[GFN1-xTB (tight binding)] AsIn2P [Pmn21, orthorhombic], +0.75% shear, axes [010] and [001]: energy relative to the unstrained cell = 0.078 meV/atom, shear stress = 0.119 GPa